First-principles data

TiCuAl in Immm by PET-OMAD-S (machine-learned potential) -> lowest optical-branch frequency at the BZ center (negative for an imaginary mode) 61.94 cm-1
W2Co6Al3Cu in I4mm by HSE12s -> mean atomic volume 11.5 A^3/atom
CaMnF6 in R-3 by GGA-PBEsol -> maximum spin magnetic moment on a single atom 2.478 μ_B
In3P2As in P-3m1, -1% uniaxial strain along [0001] by r²SCAN -> phonon contribution to the basal-plane electrical resistivity at 300 K 43.54 μΩ·cm, c-axis electron-phonon resistivity at 300 K 42.40 μΩ·cm, λep 1.072, electron mean free path at 300 K 2.912 nm
Mg2Cd2Hg2TeS5 in C2 by GGA-PBEsol -> average distance from S to its 4 nearest neighbors 2.522 Å, average distance from Te to its 4 nearest neighbors 2.738 Å
SrLaAg2Ga2 in P-3m1, under uniaxial strain of +2.4% in the [11-20] direction, other dimensions fixed by MS-B86bl -> electronic DOS in a window of about ±0.2 eV centered on the Fermi energy 0.876 states/eV per atom, strain-induced change in total energy 10.02 meV/atom, applied uniaxial stress (σ > 0 for tension) 2.517 GPa
FeAuNi in I4mm by PET-OMat-S (machine-learned potential) -> heat of formation 0.06 eV/atom
Bi3GaSe6 in R3m by r2SCAN+D3(BJ) -> heat of formation -0.43 eV/atom
ScPt2Zn in P4/mmm by r²SCAN -> heat of formation -1.04 eV/atom
Zr2Ru3In in P4/mmm by PET-MAD-S 1.6 (machine-learned potential) -> stiffness matrix element C44 54.42 GPa, Poisson's ratio νH in the Hill approximation 0.281, longitudinal acoustic velocity (polycrystalline average) 5.131 km s⁻¹, S-wave velocity of the polycrystalline material 2.832 km s⁻¹, elastic Debye temperature θD 364.9 K
ScTiZr6Cu4 in I4mm by AM05 (remark: doubtful: it includes the strain energy of another functional's geometry) -> heat of formation -0.11 eV/atom
BaZnO2 in P3_121, [0001] axis strained uniaxially by -3.6% by r2SCAN+SOC -> strain-induced change in total energy 6.352 meV/atom, applied uniaxial stress (σ > 0 for tension) -3.364 GPa
TaNbC2 in P-6m2 by HISS -> mean atomic volume 12.8 A^3/atom
BaGa4Ge3 in P4/mmm by vdW-DF-C09 -> electronic DOS in a window of about ±0.2 eV centered on the Fermi energy 0.339 states/eV per atom
In4Sb3P in Cm by GGA-PBEsol -> elastic Debye temperature θD 205.5 K
Sr2Cr3As2O2 in I-4m2, ε_biax = -2% in the (001) plane by r²SCAN -> magnetic moment per atom 0.37 μB/atom